Compound	Theory	Total energy change from the initial state [eV]
Si: the Si(001) surface with 1 Br, 1 P and 1 Si added, structure 15bf5d	r2SCAN meta-GGA	-1.34